Within HSE06+D3, Ga8ZrGe3Br32 in C2/m is found to have a calculated bandgap energy of 1.04 eV.
chalcopyrite CuInS2 in I-42d was studied in HSE06, where its calculated bandgap energy equals 1.20 eV. When CuInS2 (I-42d) is measured, the band gap is 1.5 eV (chalcopyrite).
Within r2SCAN+rVV10, the (11-2) surface of TlHP2O7 in P21/c (remark: perhaps lowered by a distortion) is found to have a surface energy γ of 0.63 J/m^2.
In₃AgAs₂Te₂ in P4̄m2, #115 was studied in HSE06, where its calculated bandgap energy equals 0.38 eV.
Within r2SCAN+rVV10, tungsten sulfoselenide in P3̄m1, #164 is found to have a crystallographic density D_x of 8.43 g/cc, an energy above the convex hull of competing phases of 11 meV per atom and a cohesive energy per atom of 5.48 eV atom⁻¹.
Within r2SCAN, Ti2ReB2 in P4/mbm is found to have a formation energy of -0.91 eV atom⁻¹.
Ga₂CaI₆ in P4₂/m, #84 was studied in r2SCAN+rVV10, where its formation energy equals -0.95 eV atom⁻¹.
Within r2SCAN, interstitial He in Y5ZrN6 in C2/m is found to have a binding energy of a single interstitial He atom of -2.48 eV, a ΔV on adding one He atom of 4.5 Å3 and a difference in total cell magnetic moment (with minus without one interstitial He atom) of 0.00 Bohr magnetons.